tetragonal Zr-Ni-Ru-Bi compound Zr2NiRuBi2 (I-42d)
functional: DFT-r2SCAN
mean longitudinal polar phonon: 29 meV

rhombohedral strontium iron scandium oxide Sr3FeScO6 (R-3c), temperature: 600 K
functional: r²SCAN+U
lattice thermal conductivity (a): 2.3 W/(m K)
lattice thermal conductivity (b): 2.3 W/(m K)
lattice thermal conductivity (c): 5.1 W/(m K)